DFT results

Al5Ce4Ni15 [No. 65] was studied in r²SCAN, where its volume equals 14.2 A^3/atom.
Within r²SCAN+rVV10, BrCs4IPd [No. 24] is found to have a volume of 44.9 A^3/atom.